r2SCAN+U run on orthorhombic Mn11SiO24 (#65) finished: rigidity modulus = 127.7 GPa, modulus of elasticity = 328 GPa
r²SCAN run on monoclinic NaCoGeO4 (#10) finished: rigidity modulus = 66 GPa, modulus of elasticity = 164 GPa
GGA-PBE run on cubic beryllium phosphorus nitride (BeP2N4) (#227) finished: rigidity modulus = 249 GPa, modulus of elasticity = 569 GPa
r²SCAN run on CaLu2Au3 (P-3m1) finished: rigidity modulus = 35 GPa, modulus of elasticity = 92 GPa
r2SCAN+rVV10 run on Rb3Ag3Bi2 (R-3m) finished: rigidity modulus = 9.5 GPa, modulus of elasticity = 24.7 GPa
r²SCAN run on Ti5Al2B4 (Immm) finished: rigidity modulus = 142 GPa, modulus of elasticity = 333 GPa
r2SCAN+rVV10 run on orthorhombic Cs2Cu2ZrSe4 (#21) finished: rigidity modulus = 20.3 GPa, modulus of elasticity = 50 GPa
r²SCAN run on hexagonal CsTc3Sb5 (#191) finished: rigidity modulus = 13 GPa, modulus of elasticity = 34 GPa
r2SCAN+rVV10 run on monoclinic KNbV2O8 (#12) finished: rigidity modulus = 19 GPa, modulus of elasticity = 48 GPa
r²SCAN run on hexagonal Ni6Ge2Si (#189), spin polarization neglected finished: rigidity modulus = 55 GPa, modulus of elasticity = 149 GPa
r²SCAN run on orthorhombic SiPN3 (#33) finished: rigidity modulus = 116 GPa, modulus of elasticity = 275 GPa
r²SCAN run on monoclinic V4O7(OH) (#6) finished: rigidity modulus = 115 GPa, modulus of elasticity = 290 GPa
GGA-PBE run on tetragonal Pd2Pt4Si3 (#119) finished: rigidity modulus = 57.7 GPa, modulus of elasticity = 157 GPa
r²SCAN run on orthorhombic BaCrPa2CN4 (#71) finished: rigidity modulus = 102 GPa, modulus of elasticity = 256 GPa
r²SCAN run on ScCuGe (R3m) finished: rigidity modulus = 70 GPa, modulus of elasticity = 172 GPa
r²SCAN run on hexagonal Gd2Zn6Ge3 (#189) finished: rigidity modulus = 57 GPa, modulus of elasticity = 141 GPa
r²SCAN run on half-Heusler ZrIrAs (F-43m) finished: rigidity modulus = 68 GPa, modulus of elasticity = 179 GPa
r²SCAN run on trigonal TaWC (#156) finished: rigidity modulus = 173 GPa, modulus of elasticity = 435 GPa
r²SCAN run on tetragonal W4MoGaB2 (#140) finished: rigidity modulus = 157 GPa, modulus of elasticity = 401 GPa
r²SCAN run on cubic ReBe20B2 (#227) finished: rigidity modulus = 152 GPa, modulus of elasticity = 342 GPa
GGA-PBE run on cubic TaMn2 (#227) finished: rigidity modulus = 83 GPa, modulus of elasticity = 220 GPa
r²SCAN run on Na3ScCl6 (P21/c) finished: rigidity modulus = 12.5 GPa, modulus of elasticity = 32 GPa
r²SCAN run on VRuRhZn (F-43m) finished: rigidity modulus = 109 GPa, modulus of elasticity = 284 GPa
GGA-PBE run on cubic thulium monosulfide (TmS) (#225) finished: rigidity modulus = 44 GPa, modulus of elasticity = 117 GPa
r²SCAN run on rhombohedral K2LiAlF6 finished: rigidity modulus = 31 GPa, modulus of elasticity = 78 GPa
r²SCAN run on tetragonal EuLu3Al4 (#139) finished: rigidity modulus = 39 GPa, modulus of elasticity = 96 GPa
r²SCAN run on orthorhombic KGa2 (#74) finished: rigidity modulus = 16 GPa, modulus of elasticity = 40 GPa
r2SCAN+U run on Mn2CrO6 (P42/mnm) finished: rigidity modulus = 125 GPa, modulus of elasticity = 321 GPa
r2SCAN+U run on rhombohedral KV(SO4)2 (#148) finished: rigidity modulus = 26 GPa, modulus of elasticity = 59 GPa
r²SCAN run on cubic Na2BaSn (#225) finished: rigidity modulus = 15 GPa, modulus of elasticity = 37 GPa
r²SCAN run on hexagonal Mg2Ni3Be (#194) finished: rigidity modulus = 64 GPa, modulus of elasticity = 164 GPa
r²SCAN run on SrMnGe (P4/nmm) finished: rigidity modulus = 35.8 GPa, modulus of elasticity = 86 GPa